Computed values

Bi2SSeTe (R3m), freestanding sheet, 3 ML
functional: DFT (LDA)
calculated E_g (direct): 0.223 eV

Zr2Ti2NbN5 (Immm), (010) surface, 6.6 Å film
functional: DFT-PBE
remark: doubtful: it includes the strain energy of another functional's geometry
surface energy σ: 1.2 J/m²